DFT results

Hf(OMe)4 adsorbed on amorphous HfO2 with 6.7 OH per nm², coverage 0.84 per nm², intact; RPBE-D3//r2SCAN+rVV10 (remark: not checked against measurements; one small patch, and a learned potential made the glass; counts from the monomer, though the vapour can be largely dimers); E_slab+ads − E_slab − E_ads,free: -2.19 eV
substitutional nitrogen impurity (N_O) in amorphous In-Ga-Zn-O of composition In:Ga:Zn = 4:1:1, at an O site originally bonded to In at 2.07 Å, In at 2.10 Å, In at 2.23 Å; DD-PBE0 (remark: a learned potential made the glass; not checked against measurements, and a related check on crystals missed; a single hole may be bound too weakly; one site in one model); effective U of the defect: -0.51 eV
gas-phase negative-ion formation process SH + e⁻ → H⁻ + S; PBE0-D3(BJ)//ωB97X-D3(BJ) (remark: not checked against measurements); thermodynamic threshold (T = 0 K): 3.02 eV
beta-silicon nitride (P63/m, No. 176), substitutional carbon on the nitrogen site next to substitutional phosphorus on the silicon site, charge +1, spin 1/2, on the N site with 3 Si at a mean 1.73 Å, about Cs symmetry; r2SCAN on HSE06 geometries; total spin population on the C atoms: 0.69 electrons; total spin population on the N atoms: 0.26 electrons; total spin population on the P atoms: 0.03 electrons; total spin population on the Si atoms: 0.02 electrons
a C dangling bond (backed by three Si) near the interface of SiO2 on the polar faces of 4H-SiC, 0.8 Å into the 4H-SiC from interface 2, the C face, (000-1), of 4H-SiC against SiO2, total charge 0, reaction: C-F + H2O → C-OH + HF; HISS + transition-state theory with a kT/h prefactor (remark: one path at one site in one model; not checked against measurements); log10 of the ZPE-corrected reverse rate constant in s⁻¹ at 125 °C: -37.0; log10 of the ZPE-corrected reverse rate constant in s⁻¹ at 400 °C: -16.4
unimolecular gas-phase decomposition of the rearranged YH2(NH2) monocation to YH(NH2) + H⁺; ωB97M-V//ωB97X-D3(BJ) (remark: not checked against measurements); D(0 K): 9.67 eV
the aqueous cleavage of the Si-O bond of SiF3-OSiH3 (a cluster model of SiO2) by HF with acetic acid, 3 further explicit waters, etchant at 1 mol/L, its parts already together, an alternative to the lowest path found, associative path; PBE0-D3(BJ)/SMD//B3LYP-D4 (remark: this method missed its lab check); free energy of activation ΔG_act (25 °C, max. rise from reactants or any prior minimum): 30.9 kJ/mol
W on the Si site at the (011) twin boundary in C54 TiSi2, one solute atom per 1.13 nm², with a the shortest axis and c the longest; r2SCAN meta-GGA (remark: not checked against measurements); ΔW_sep per solute atom (Rice-Wang), solute at the most stable site of either fracture surface, negative for embrittlement: -0.61 eV; change in work of separation per unit area (solute at its most stable site on either fracture surface): -0.09 J m-2; solute segregation energy to the free surface of TiSi2, substitutional bulk reference, most favourable site on either fracture surface (negative favours segregation): -0.93 eV
near-interface In_Al in an a-Al2O3/a-InGaZn4O7 stack, 0.9 Å into the amorphous Al2O3 from interface 1, at a site bonded to 4 O; HSE06 hybrid DFT (remark: one site in one model; this method missed its lab check); isotropic hyperfine coupling constant A_iso of the 17O nucleus with the most spin density, charge state +1: -45.9 MHz
electron-induced heterolytic cleavage NbF2Cl → NbFCl⁺ + F⁻ in the gas phase; B2GP-PLYP-D3(BJ)//ωB97X-D3(BJ) (remark: not checked against measurements); thermodynamic threshold (T = 0 K): 10.59 eV
gas-phase reaction SeHF → SeH + F; a collision-limit estimate on CCSD(T)//PBE0-D3(BJ) (remark: not checked against measurements); log10 of an upper bound on the high-pressure rate constant in s⁻¹ at 200 °C: -18.8; log10 of an upper bound on the high-pressure rate constant in s⁻¹ at 300 °C: -12.7; log10 of an upper bound on the high-pressure rate constant in s⁻¹ at 400 °C: -8.5
baddeleyite-type (P21/c) ZrO2 with Sn substituting 6.25% of the cations and uncompensated vacancies on 1.56% of the O sites, stress-free, one quasi-random Zr30Sn2O63 cell; r2SCAN+rVV10 (remark: not checked against measurements); calculated bandgap (counting any defect levels): 2.71 eV
polar orthorhombic (Pca21) Hf0.5Zr0.5O2 with Sn on 18.8% of the cation sites, stress-free, one quasi-random Hf13Zr13Sn6O64 cell, lowest unconstrained path found for polarization reversal in 32 formula units; HSE06 on r2SCAN+rVV10 geometries (remark: the saddle is unconfirmed); calculated bandgap (at the transition state): 5.64 eV
HCOO* → CO2* + H* on Mo(321); rev-vdW-DF2; C-H bond length in the transition state (breaking bond): 1.56 angstrom; absolute value of the transition-state imaginary frequency, frozen slab: 935 1/cm; net Bader charge on the adsorbate in the activated complex: -1.47 e; zero-point energy correction to the forward activation energy: -0.21 eV
gas-phase reaction InMe(NMe2)2 → InMe(NMe2) + NMe2; PBE0-D3(BJ) (remark: not checked against measurements); bond dissociation energy at 298 K (as an enthalpy): 226.5 kJ/mol; ΔS of reaction at T = 298 K and p = 1 bar: 179 J/(mol K)
a-InGaZnO (In:Ga:Zn = 1:3:6), Ga atom (bonded to 4 O; 3.18 Å from the defect) at an O vacancy (charge 0; the missing O was bonded to 1 In, 2 Ga and 1 Zn; nearest metals Ga at 1.6 Å, Ga at 1.7 Å, Zn at 1.8 Å, In at 2.8 Å and Ga at 3.2 Å); LAK on r2SCAN geometries (remark: such values missed their lab check; a learned potential made the glass); C_Q(⁷¹Ga): 9.4 MHz
CH3CHCH(ads) → CH2CHCH(ads) + H(ads) on Si-terminated IrSi(011) (axes b < a < c); optB88-vdW//rev-vdW-DF2 (remark: not checked against measurements); surface reaction energy ΔE, each adsorbate in its own cell: -0.20 eV
the Σ3 (771)/(113)[1-10] asymmetric tilt grain boundary in fcc Al; RPBE (remark: the same calculation in r2SCAN missed its lab check); excess energy of the grain boundary per unit area: 0.238 J m-2
low-density non-crystalline InGaZnO4 (mass density 5.53 g/cm³), O atom (bonded to 2 In and 1 Zn at 1.97 to 2.07 Å), defect-free, quenched sample 8; r2SCAN meta-GGA (remark: such values missed their lab check; a learned potential made the glass); C_Q(¹⁷O): 5.03 MHz; quadrupolar asymmetry: 0.34
gaseous TaCl3(OiPr)⁺, singlet, cation of: trichloro(isopropoxo)tantalum; ωB97X-D3(BJ); q_Hirshfeld(Ta): 0.81 e; Hirshfeld charge per Cl atom: 0.00 e; isopropoxide ligand charge (Hirshfeld): 0.17 e
interstitial H in amorphous Ga2O3, charge -1, with H bonded to Ga at 1.65 Å, Ga at 1.80 Å, and 2.23 Å from the nearest O; r2SCAN meta-GGA (remark: a learned potential made the glass; this method's wavenumbers just missed their lab check); top harmonic frequency among the H vibrations: 1733 1/cm; q_Bader(H): -0.47 e
bond cleavage in Mo(NH2)Cl3* yielding Mo(NH)Cl3* and H* on the Mo/N-terminated (001) facet of β-phase Mo2N; r2SCAN+rVV10//rev-vdW-DF2 (remark: this method puts whole depositions too far uphill; may include the slab's own magnetism; the program warned about an electronic state); surface reaction energy ΔE, each adsorbate in its own cell: 0.32 eV
a-InGaZnO (In:Ga:Zn = 1:1:4), Zn atom (bonded to 4 O; 3.89 Å from the defect) (the higher in coupling of 2 such) at an O vacancy holding one H (charge -1; as H on metal; the missing O was bonded to 1 In and 3 Zn; nearest metals Ga at 1.5 Å, In at 1.8 Å, Zn at 2.5 Å, Zn at 2.6 Å and Zn at 3.3 Å); LAK on r2SCAN geometries (remark: such values missed their lab check; a learned potential made the glass; metals trap two of the electrons, and in HSE06 such forms are almost never as stable as charge +1); ⁶⁷Zn NQCC (C_Q): -21.8 MHz
(0001) face of ruthenium with 25% of its hcp hollows filled by oxygen in a 2×2 superstructure, surface Ru atom (bonded to 9 Ru, and to 2 C of the adsorbate; 1.1 Å below the adsorbate-free surface's top heavy atom; one of 2 alike) beside the adsorbed product of the step RuCp2 → Ru(C5H5)* + C5H5*, coverage 0.99 per nm²; RPBE ΔSCF on r2SCAN+rVV10 geometries (remark: its lab check passed, but had no case like this; the product may have lower forms); Ru 3d5/2 BE (vs. EF, one-point calibration to experiment): 279.82 eV; Ru 3d5/2 relative binding energy (substrate line set to zero): -0.18 eV
adsorption of HfCl4 on fluorinated wurtzite ZnO(0001) carrying 5.6 bridging F per square nanometre, coverage 0.92 per nm², intact; r2SCAN+rVV10 (remark: the slab has an unscreened polarization field; a bond of the surface opens); Bader charge on the adsorbate (net, positive for electron loss): 0.09 e; vacuum energy level shift on adsorption: 1.27 eV
gaseous RhH(CO)3⁺, doublet, cation of: tricarbonylhydridorhodium; ωB97X-D3(BJ); lowest Hirshfeld ligand spin population ρs(CO): 0.00; Hirshfeld spin pop. per CO ligand (max): 0.01
BaMg2Sn2 (P4/nmm, No. 129), r2SCAN structure; r2SCAN + SOC; ballistic-limit conductance per cross-sectional area, current crossing the (001) plane: 0.0263 ×10¹⁵ S/m²; ballistic-limit conductance per cross-sectional area, current crossing the (100) plane: 0.185 ×10¹⁵ S/m²; ballistic-limit conductance per cross-sectional area, current crossing the (110) plane: 0.171 ×10¹⁵ S/m²; ballistic-limit conductance per cross-sectional area, current crossing the (101) plane: 0.182 ×10¹⁵ S/m²; ballistic-limit conductance per cross-sectional area, current crossing the (111) plane: 0.170 ×10¹⁵ S/m²
gas-phase dissociation pyrazole → C3H3N2 (SMILES C1=C[N]N=C1) + H; r2SCAN-D4//ωB97X-D3(BJ) (remark: not checked against measurements); BDE(0 K): 4.56 eV
single gas-phase pair of neutral Be and Fe atoms, lowest electronic state found, head-on collision, by centre-of-mass energy; scalar-relativistic CCSD(T) (remark: not checked against measurements); minimum interatomic separation R_min in a collision at 1 eV: 1.682 angstrom; minimum interatomic separation R_min in a collision at 10 eV: 1.127 angstrom; minimum interatomic separation R_min in a collision at 30 eV: 0.881 angstrom; minimum interatomic separation R_min in a collision at 100 eV: 0.657 angstrom; minimum interatomic separation R_min in a collision at 300 eV: 0.4619 angstrom; minimum interatomic separation R_min in a collision at 1000 eV: 0.2884 angstrom
Sc-substituted wurtzite AlN (27.1% cation-site substitution), (0001) film at +1% biaxial strain, one quasi-random Al35Sc13N48 cell; r2SCAN+rVV10 (remark: not checked against measurements); open-circuit longitudinal sound velocity along the c axis: 9.07 km s⁻¹
HfO2 in the polar orthorhombic Pca2_1 structure with Y replacing 6.25% and Si replacing 3.12% of the cations, charge-balanced by vacancies on 1.56% of the O sites, stress-free, one quasi-random Hf29Y2SiO63 cell, single domain, axis 1 the long one and 3 along the polarization as counted from fluorite; HSE06 hybrid DFT (remark: not checked against measurements); second-order elastic constant C44: 83 GPa; second-order elastic constant C55: 72 GPa; second-order elastic constant C66: 112 GPa
gas-phase dissociation Ni(EtCp)H⁻ → NiH⁻ + EtCp; ωB97M-V//ωB97X-D3(BJ) (remark: not checked against measurements; the double hybrid and the other functionals disagree; a ground state's spin is unsure); D(0 K): 3.57 eV